Compound & Space group & System & Theory & Remark & Result \\
\hline
NaLiCdSiO4 & Pmm2 & - & GGA-PBEsol & - & highest zone-center phonon frequency of the computed cell 806.8 1/cm \\
Cd1 Hg2 Se3 Te3 Zn3 & P31m, No. 157 & - & GGA-PBEsol & - & highest zone-center phonon frequency of the computed cell 192.4 1/cm; alloy formation enthalpy from the P3m1 parent compounds HgZnSeTe and CdZnSeTe 0.245 meV atom⁻¹ \\
zinc blende aluminium phosphide & - & - & GGA-PBEsol & - & highest zone-center phonon frequency of the computed cell 433.8 1/cm \\
CuAu-ordered Ga2SbAs & - & - & GGA-PBE & - & highest zone-center phonon frequency of the computed cell 229.0 1/cm; alloy formation enthalpy from the F-43m parent compounds GaSb and GaAs 30.54 meV atom⁻¹ \\
Cd2Zn2TeSe3 & R3m & - & DFT-LDA & - & highest zone-center phonon frequency of the computed cell 227.1 1/cm \\
Cl12 Cs1 Sn2 Tl3 & P-4m2, No. 115 & - & GGA-PBEsol & - & highest zone-center phonon frequency of the computed cell 308.3 1/cm; alloy formation enthalpy from the Fm-3m parent compounds Tl2SnCl6 and Cs2SnCl6 3.303 meV atom⁻¹ \\
Nb1 O5 V1 & P2/m, No. 10 & - & MACE-MPA-0 (machine-learned potential) & doubtful: it relaxed to a cell whose proportions differ from the given one's by over 8% & highest zone-center phonon frequency of the computed cell 912.2 1/cm \\
As1 In8 Mg4 Sb3 & Cm, No. 8 & - & PET-OMat-S (machine-learned potential) & - & highest zone-center phonon frequency of the computed cell 252.3 1/cm \\
Cs3 H1 Te1 & Pm-3m, No. 221 & - & PBE+D3(BJ) & - & highest zone-center phonon frequency of the computed cell 759.3 1/cm \\
Pb2SnSiCl12 & C2 & - & PET-OMAD-S+D3(BJ) (machine-learned potential) & - & highest zone-center phonon frequency of the computed cell 405.6 1/cm \\
C2 Ta1 Zr1 & P4/mmm, No. 123 & - & optB88-vdW & - & highest zone-center phonon frequency of the computed cell 634.6 1/cm \\
In1 N2 Sc1 & P4/mmm, No. 123 & - & GGA-PBE & - & highest zone-center phonon frequency of the computed cell 493.9 1/cm; alloy formation enthalpy from the Fm-3m parent compounds ScN and InN 72.99 meV atom⁻¹ \\
Ba1 O3 Ta1 & Pm-3m, No. 221 & - & MACE-MPA-0 (machine-learned potential) & - & highest zone-center phonon frequency of the computed cell 629.2 1/cm \\
Al1 Ga3 O6 & R3, No. 146 & - & MACE-MPA-0 (machine-learned potential) & - & highest zone-center phonon frequency of the computed cell 661.5 1/cm; alloy formation enthalpy from the R-3 parent compounds Al2O3 and Ga2O3 7.968 meV atom⁻¹ \\
N1 P1 Ta1 Ti1 & I-4m2, No. 119 & - & SevenNet-0 (machine-learned potential) & - & highest zone-center phonon frequency of the computed cell 537.4 1/cm \\
Hg2 S1 Se1 & P-4m2, No. 115 & - & AM05 & - & highest zone-center phonon frequency of the computed cell 247.5 1/cm \\
Cs1 I6 Rb1 Sn1 & F-43m, No. 216 & - & revPBE & - & highest zone-center phonon frequency of the computed cell 145.4 1/cm \\
Ag1 Cu1 Li2 S2 & P-4m2, No. 115 & - & PET-OMAD-S (machine-learned potential) & - & highest zone-center phonon frequency of the computed cell 424.9 1/cm; alloy formation enthalpy from the P42/mmc parent compounds LiCuS and LiAgS 3.99 meV atom⁻¹ \\
cubic perovskite PTO & - & - & GGA-PBEsol & - & highest zone-center phonon frequency of the computed cell 797.7 1/cm \\
Ga2 In2 P3 Sb1 & R3m, No. 160 & - & GGA-PBE & - & highest zone-center phonon frequency of the computed cell 335.7 1/cm \\
In3 N4 Y1 & Pm-3m, No. 221 & - & rev-vdW-DF2 & doubtful: the pseudopotential, basis or grid may have caused an error & highest zone-center phonon frequency of the computed cell 515.0 1/cm \\
Al1 Ga1 In2 O6 & R3, No. 146 & - & PBEsol+D3(BJ) & - & highest zone-center phonon frequency of the computed cell 659.4 1/cm; alloy formation enthalpy from the R32 parent compounds InGaO3 and InAlO3 -1.280 meV atom⁻¹ \\
Al2 As3 In2 Sb1 & Amm2, No. 38 & - & r²SCAN & - & highest zone-center phonon frequency of the computed cell 344.1 1/cm \\
wulfenite (PbMoO4) & I41/a & - & GGA-PBEsol & - & highest zone-center phonon frequency of the computed cell 860.1 1/cm \\
Ge1 Mg1 O4 Sn2 & - & 2D sheet & DFT-LDA & - & highest zone-center phonon frequency of the computed cell 612.0 1/cm \\
C6 Ga3 In1 N12 & R3, No. 146 & - & GGA-PBEsol & - & highest zone-center phonon frequency of the computed cell 2230 1/cm; alloy formation enthalpy from the R-3c parent compounds Ga2C3N6 and In2C3N6 8.794 meV atom⁻¹ \\
Ga1 In1 Li2 O4 & P-3m1, No. 164 & - & GGA-PBE & - & highest zone-center phonon frequency of the computed cell 904.5 1/cm \\
calcium iodide (CaI2) & P-3m1, No. 164 & - & PBE+D3(BJ) & - & highest zone-center phonon frequency of the computed cell 215.4 1/cm \\
antiperovskite Co3InN & - & - & SevenNet-l3i5 (machine-learned potential) & - & highest zone-center phonon frequency of the computed cell 512.7 1/cm \\
Ge1 Si3 & P-4m2, No. 115 & - & DFT-LDA & - & highest zone-center phonon frequency of the computed cell 490.5 1/cm; mixing energy relative to Ge and Si in the Fd-3m structure 11.91 meV atom⁻¹ \\
Ge5C3 & P-43m & - & GGA-PBE & - & highest zone-center phonon frequency of the computed cell 585.3 1/cm \\
Hf1 O12 Pb4 Sn1 Zr2 & I4mm, No. 107 & - & SevenNet-0 (machine-learned potential) & - & highest zone-center phonon frequency of the computed cell 775.7 1/cm \\